Calculated properties

According to rev-vdW-DF2, AlHMe2 adsorbed on bare NiAl(110) (coverage 1.08 per nm², intact) (remark: partly dissociated, with a bond stretched by over 18%) has a shortest H-Ni bond length between adsorbate and surface of 1.55 Å.